DFT results

hexagonal Pd2Si (P-62m) was studied in SCAN (remark: doubtful: it includes the strain energy of another functional's geometry), where its enthalpy of formation equals -0.75 eV/atom. When it is measured, the formation enthalpy is -240 kJ/mol (298 K).